When ZrNi15In4 (P4/mmm) is calculated with r2SCAN, the enthalpy of formation is -0.12 eV per atom.
When intermetallic TiGaAl (I41/amd) is calculated with r2SCAN, the enthalpy of formation is -0.48 eV per atom.
When Sr2ScInS5 (strontium scandium indium sulfide) (Cmc21) is calculated with r2SCAN, the enthalpy of formation is -1.93 eV per atom.
We ran r2SCAN on Ca3Sn4 (Immm) and found that its enthalpy of formation is -0.57 eV per atom.